Q: What does DFT (r2SCAN) give for the Hᵢ–Hᵢ pair in α-Al₂O₃ (space group R-3c) (charge 0, Ci symmetry, local vibrational mode: the 5th highest of 5, mainly a rattling of the whole H2 molecule)?
A: The harmonic frequency ω is 1142 1/cm.

Q: What does r2SCAN on PBEsol geometries give for randomly placed interstitial H atoms in IrAl (space group Pm-3m) (6.1 per 100 lattice sites) (remark: a cell changed shape, which a film might not allow; not fully relaxed)?
A: The rough proportion of the projected density of states (PDOS) at the Fermi energy due to iridium is 97 %, the rough proportion of the projected density of states (PDOS) at the Fermi energy due to aluminum is 2 % and the rough proportion of the projected density of states (PDOS) at the Fermi energy due to hydrogen is 0.0 %.

Q: What does hybrid DFT (HSE06) give for the point defect Ta_Hf in baddeleyite-type HfO₂ (charge -1, spin 1, about C1 symmetry, nucleus: O with 3 Hf at 2.13 to 2.23 Å and 1 Ta at 2.21 Å, 2.21 Å from the atom with the most spin)?
A: The ¹⁷O isotropic hyperfine coupling constant is 1.96 MHz, the ¹⁷O dipolar hyperfine coupling T (A∥ = a_iso + 2T) is -2.08 MHz, the nuclear quadrupole coupling constant of ¹⁷O is -0.99 MHz, the EFG asymmetry (V_xx − V_yy)/V_zz is 0.14, the net spin within the atom's Voronoi cell is 0.078 electrons and the s-projected spin magnetization within the atom's PAW sphere is -0.001 electrons.

Task: estimate the B3LYP-D4/C-PCM result for the first transition state of Y-O bond breaking in the aqueous etching of Y₂O₃ by HF (modeled with the Y(OH)₂(H₂O)-OY(OH)₂(H₂O) cluster) (3 further explicit waters, etchant at 1 mol/L, a path on which the metal first binds the new group; at this point: Y-F forms).
Answer: Y–O(leaving group) distance 2.251 angstrom, unsigned wavenumber of the imaginary mode 101 1/cm, forming Y–F bond distance 3.026 angstrom and angle between the forming bond and the leaving-group bond 73 °

Q: What does r2SCAN+rVV10 on rescaled r2SCAN geometries give for the point defect Hᵢ in Al₃Sc (space group Pm-3m) (alternative low-energy site, H coordinated by 6 Al, 2.04 Å from the nearest ideal Al position) (remark: not checked against measurements)?
A: The relative energy E_rel with respect to the site most favoured by r2SCAN (H with 2 Al and 2 Sc neighbours, no zero-point correction) is 0.31 eV.

Q: What does hybrid DFT (HSE06) give for a vacancy of S beside a vacancy of S in the same plane in free-standing monolayer MoSSe (Janus 2H) (remark: the same atoms are lower as another defect; not checked against measurements)?
A: The binding energy (> 0 is attractive) for neutral defects is 0.04 eV.

Task: estimate the DFT (r2SCAN) result for P substituting for Ir at the metastable form of the coincidence interface of IrAl(110) with O-terminated α-quartz SiO2(0001) (most stable site, one solute atom per 1.27 nm², matched at 10:6 surface cells, rotated by 0°, SiO2 strained by 1.4% and -0.6%) (remark: an idealized interface, with no sites tried inside the SiO2; the partner has distorted; the clean interface may be only metastable; the host has moments that may be an artifact).
Answer: nearest Ir neighbour distance from the P solute 2.42 angstrom, nearest Al neighbour distance from the P solute 2.96 angstrom, Q_Bader(P solute) -0.04 e and atomic volume of the P solute (Voronoi) 17.4 Å3

Q: What does ωB97M(2)//PBE0-D3(BJ) give for the gas-phase reaction BiH2Et → BiH3 + C2H4 (remark: not checked against measurements)?
A: The molar enthalpy of reaction, Δ_rH_m, at 298 K is 102.6 kJ mol⁻¹.